Simulation summary

At the PBE+D3(BJ) level, 6R-TaS2 (R3m) shows a lattice parameter along the a axis of 3.316 Å, a cell parameter along the c axis of 34.84 Å, a mass density of 7.360 g/cm³, a nearest-neighbor distance averaged over all atoms of 2.464 Å and an avg. interlayer spacing of 5.807 Å. Measurements on TaS2 (R3m) find a = 3.335, c = 35.85 Å (6R). Measurements on TaS2 (hexagonal) find a density of 6.86 g/cm³ (298 K).